orthorhombic Zn5S3Se2 (Imm2); DFT-HSE06; calculated lowest direct bandgap 2.881 eV
SrAu2ZnSn (I-4m2), neutral Sn vacancy, 25-atom cell; DFT-HSE06; density of states within about 0.4 eV of the Fermi energy 0.385 states/eV per atom